DFT results

Within PET-OMAD-S (machine-learned potential), In5NAs4 (space group R3m, no. 160) is found to have a bulk modulus of 60 GPa.
Within PET-OMat-S (machine-learned potential), CdSnAsSb (space group R3m) is found to have a bulk modulus of 37 GPa.
VCoGa2 (space group P4/mmm, no. 123) was studied in PBEsol, where its bulk modulus equals 179 GPa.
Within HSE06, SrPdSb (space group P-6m2, no. 187) is found to have a bulk modulus of 56 GPa.
TiNbCAs (space group P-6m2) was studied in PBEsol, where its bulk modulus equals 206 GPa.
Within PBEsol, SrIrGe2 (space group R-3m, no. 166) is found to have a bulk modulus of 85 GPa.
In2TlAl2Sb5 (space group Imm2, no. 44) was studied in LDA, where its bulk modulus equals 48 GPa.
Within rVV10, Cu2N2C2SO (space group Pm, no. 6) is found to have a bulk modulus of 16 GPa.
MnFe2Ga3 (space group Cmmm) was studied in MACE-MPA-0 (machine-learned potential), where its bulk modulus equals 132 GPa.
NbVMo2 (space group Fm-3m) was studied in PBEsol, where its bulk modulus equals 236 GPa.
RbScMgBr6 (space group P312, no. 149) was studied in PBEsol, where its bulk modulus equals 14 GPa.
Within PBEsol, BeZnPb2N4 (space group I-4, no. 82) is found to have a bulk modulus of 135 GPa.
Hf3N (space group P6322) was studied in PBEsol, where its bulk modulus equals 163 GPa.
Li4ZnN2 (space group R-3m, no. 166) was studied in PBEsol, where its bulk modulus equals 69 GPa.
Within PBEsol, FrCs4HBr4 (space group I4/m, no. 87) is found to have a bulk modulus of 11 GPa.
ScSO (space group Cmce) was studied in PBEsol, where its bulk modulus equals 126 GPa.
Sr2CuZn (space group Amm2, no. 38) was studied in PET-MAD-S 1.6 (machine-learned potential), where its bulk modulus equals 24 GPa.
YGaO2Te (space group P4mm) was studied in HSE06, where its bulk modulus equals 99 GPa.
WTaNb2C2 (space group P3m1, no. 156) was studied in PET-OMAD-S (machine-learned potential), where its bulk modulus equals 226 GPa.
Hf2Zr2As (space group P-3m1, no. 164) was studied in SevenNet-l3i5 (machine-learned potential), where its bulk modulus equals 107 GPa.
Ti6W3NiPd2 (space group Immm, no. 71) was studied in PBEsol, where its bulk modulus equals 194 GPa.
Within PET-OMat-S (machine-learned potential), ScNb2Ru3 (space group P4/mmm, no. 123) is found to have a bulk modulus of 189 GPa.
Within HSE06, Zn2LaAs2 (space group P-3m1, no. 164) is found to have a bulk modulus of 72 GPa.
TiWC (space group Cm) was studied in PET-OMAD-S (machine-learned potential), where its bulk modulus equals 249 GPa.
Nb3Mo5 (space group C2) was studied in PBEsol, where its bulk modulus equals 243 GPa.
ZrRuCoSi2 (space group I-4m2) was studied in PBEsol, where its bulk modulus equals 201 GPa.
Within PBEsol, Na2Ba2BiSb (space group P-4m2, no. 115) is found to have a bulk modulus of 23 GPa.
Hf8Ir2AgAu (space group I4/mmm, no. 139) was studied in PET-MAD-S 1.6 (machine-learned potential), where its bulk modulus equals 131 GPa.
Y2PtAg (space group Amm2, no. 38) was studied in PET-OMAD-S (machine-learned potential), where its bulk modulus equals 86 GPa.
Ta2S5 (space group C2/c, no. 15) was studied in PBEsol, where its bulk modulus equals 46 GPa.
Hg3Se2Te (space group Imm2, no. 44) was studied in PBEsol, where its bulk modulus equals 48 GPa.
ordered In0.6Ga0.4As0.4P0.6 (space group R3m, no. 160) was studied in PBEsol, where its bulk modulus equals 66 GPa.